Calculated properties

At the PBE0-D3(BJ)/SMD//B3LYP-D4 with no outer waters level, the aqueous equilibrium [In(H2O)6]³⁺ + C7H5O2⁻ ⇌ [In(C7H5O2)(H2O)5]²⁺ + H2O (ligand, in any protonation state: benzoate) (remark: the same calculation in ωB97M-V/SMD missed its lab check; the method's mean absolute error on like measurements is 8.8 log units) shows a log10 of the binding constant at 25 °C of 12.8.
At the PBE0-D3(BJ)/SMD//B3LYP-D4 with 12 explicit outer waters level, the ligand-exchange equilibrium [Zn(H₂O)₆]²⁺ + C₂H₇NO ⇌ [Zn(C₂H₇NO)(H₂O)₄]²⁺ + 2 H₂O in water (ligand, in any protonation state: ethanolamine) (remark: the same calculation in ωB97M-V/SMD missed its lab check; the method's mean absolute error on like measurements is 2.2 log units) shows a log10 of the binding constant at 25 °C of 5.5.